Calculated properties

(112̄0) CsTbS₂ surface (R3̄m), 4.1 Å thick layer; SevenNet-l3i5 (machine-learned potential); E_surf 0.33 J/m²
(1 1 0) Sr₃Al₂Ge₄ surface (C2/m), 11.8 Å thick layer; HSE12 (remark: doubtful: the differences between the cells may be largely numerical noise or rounding); work function 3.07 eV
Co₂Pt₇ (Fmmm), Ir substitutional on Co, on 1 of 6 sublattice sites; DFT-r2SCAN; electronic DOS in a window of about ±0.4 eV centered on the Fermi energy 0.828 states/eV per atom; DOS spin polarization near E_F -17.46 %; total spin moment per cell 18.29 Bohr magnetons; maximum local spin moment 2.330 Bohr magnetons
Ta8Nb (I4/mmm), neutral Nb-on-Ta antisite (next to 8 Ta), 27-atom cell, Nb-rich; MACE-MPA-0 (machine-learned potential); energy of formation -0.02 eV
NbMo₃S₄Se₄ (P6̄m2), Sb substitutional on Mo (next to 3 S and 3 Se), doped with 8.33% antimony; rVV10; electronic DOS in a window of about ±0.4 eV centered on the Fermi energy 0.329 states/eV per atom
copper hydride (CuH) (P6₃mc), (112̄0) surface, 7.1 Å thick layer; DFT-PBEsol; E_surf 0.54 J/m²
CaH₂O₂ (P2₁/c), neutral H-site vacancy (site 2 of 2), calculated in a cell of 40 atoms; r2SCAN+D3(BJ); total spin moment per cell 1 Bohr magnetons; maximum local spin moment 0.791 Bohr magnetons
ZrWMo2S8 (P-6m2), neutral S vacancy (site 4 of 4), 36-atom cell, from the pure elements; r2SCAN+SOC (remark: doubtful: it includes the strain energy of another functional's geometry); energy of formation 2.43 eV
(1 1 0) TiRuIrAl surface (F4̄3m), 12.8 Å thick layer; DFT-r2SCAN; E_surf 2.84 J/m²
Mg₂HgSe₃ (Cc); DFT-r2SCAN; calculated band gap E_g 1.73 eV
Hf₅NbN₆ (R32); PBEsol+DMFT; largest lasting magnetic moment of any d shell in the paramagnetic regime 0.097 Bohr magnetons; largest equal-time local magnetic moment of any d shell 1.591 Bohr magnetons
Hf₃TiCrN₄ (Cm); HSE03; magnetic moment 0.17 μ_B/atom
diplatinum silicide (Pt₂Si) (P31m), Ir substitutional on Pt (11-fold site), on 1 of 18 sublattice sites; rev-vdW-DF2; electronic DOS in a window of about ±0.4 eV centered on the Fermi energy 0.261 states/eV per atom
ZrTa₂WC₄ (C2/m); DFT-PBEsol; bulk modulus B 325 GPa
(1 0 0) Mn₄CuO₈ surface (C2/m), 7.6 Å thick layer; DFT-r2SCAN; CBM depth below vacuum 4.33 eV
FrRbMnF₅ (Pmmm), Cl substitutional on F (5-fold site), on 1 of 20 sublattice sites; r2SCAN0; calculated largest energy gap near the Fermi level 4.884 eV; calculated energy of the lowest unoccupied state relative to the highest occupied state 4.884 eV; total spin moment per cell 0.000 Bohr magnetons; maximum local spin moment 3.495 Bohr magnetons